Computed values

DFT-r2SCAN predicts that hexagonal WRe2B3 (P-62m, No. 189) has a net magnetic moment μ of 0.00 Bohr magnetons per atom.
DFT-PBE gives LaNiSi (I41md) a net magnetic moment μ of 0.00 Bohr magnetons per atom.
r2SCAN+rVV10 gives rhombohedral CsVCl6 (R-3m, No. 166) a net magnetic moment μ of 0.00 Bohr magnetons per atom.
r2SCAN+U predicts that 4H-BaSrMn2O6 has a net magnetic moment μ of 0.00 Bohr magnetons per atom.
DFT-HSE06 gives monoclinic RbFeO(SO4) (P2_1, No. 4) a net magnetic moment μ of 0.00 Bohr magnetons per atom.
DFT-r2SCAN predicts that tetragonal SrMg2Pd2 (I4/mmm, No. 139) has a net magnetic moment μ of 0.00 Bohr magnetons per atom.
r2SCAN+rVV10 gives monoclinic Tl3Hg2ScO3 (P2_1/m, No. 11) a net magnetic moment μ of 0.00 Bohr magnetons per atom.
DFT-r2SCAN gives cubic Ca3RuAg (Im-3, No. 204) a net magnetic moment μ of 0.00 Bohr magnetons per atom.
r2SCAN+rVV10 predicts that orthorhombic RbLiSiP2 (Cmme, No. 67) has a net magnetic moment μ of 0.00 Bohr magnetons per atom.
DFT-r2SCAN gives Pa3Os2RhP3 (I41md) a net magnetic moment μ of 0.00 Bohr magnetons per atom.
DFT-r2SCAN predicts that Pd3Bi2S2 (I213) has a net magnetic moment μ of 0.00 Bohr magnetons per atom.
HSEsol gives rhombohedral Rb2K2BeP2 (R-3m, No. 166) a net magnetic moment μ of 0.00 Bohr magnetons per atom.
DFT-r2SCAN predicts that MnIr2Ga4 (R-3m) has a net magnetic moment μ of 0.49 Bohr magnetons per atom.
DFT-r2SCAN predicts that NaCl3 (Pa-3) has a net magnetic moment μ of 0.00 Bohr magnetons per atom.
DFT-r2SCAN gives monoclinic YbMgC3 (C2/m, No. 12) a net magnetic moment μ of 0.00 Bohr magnetons per atom.
DFT-r2SCAN gives trigonal Ba2CdTl3 (P3m1, No. 156) a net magnetic moment μ of 0.00 Bohr magnetons per atom.